First-principles data

Task: estimate the r²SCAN-D4//ωB97X-D3(BJ) result for the reaction Nb(NH2)4(g) → Nb(NH2)3(g) + NH2(g) (remark: not checked against measurements).
Answer: dissociation energy at 0 K 3.81 eV